PBE0 predicts that trigonal MgSnPbBr₆ (space group P312) (remark: doubtful: it includes the strain energy of another functional's geometry) has a formation energy referenced to the P3̄1m phases of MgSn₂Br₆ and MgPb₂Br₆ of 0.022 meV/atom.